amorphous Al2O3 film on amorphous InGaZnO4, Al atom (bonded to 4 O at 1.76 to 2.19 Å and 1 S at 2.16 Å; bonded to the added S; 3.1 Å into the amorphous Al2O3 from the interface) at an O vacancy with added S (charge 0; 5.3 Å into the amorphous Al2O3 from the interface) in a stack by r²SCAN ΔSCF on HSE06 geometries (remark: atoms' shifts narrowly missed their lab check; one small model of the interface; the frozen core made Al's shifts 12% off in test molecules) → Al 2p core-level shift relative to the same atom in the defect-free structure -0.30 eV
α-cristobalite SiO2(101) surface with 4.9 single silanol groups/nm², reaction O-SiHCl2* + N2O → O-SiCl2(OH)* + N2 (oxidant's insertion; following O-H* + SiHCl3 → O-SiHCl2* + HCl; the grafted Si is bonded to one O of the surface), 1.63 nm² cell by r²SCAN+rVV10 (remark: charges from the smooth valence density) → QTAIM charge on the reacting Si atom at the transition state 2.97 e, QTAIM charge on the reacting H atom at the transition state -0.40 e, QTAIM charge on the reacting N atom at the transition state 0.05 e, QTAIM charge on the reacting O atom at the transition state -0.60 e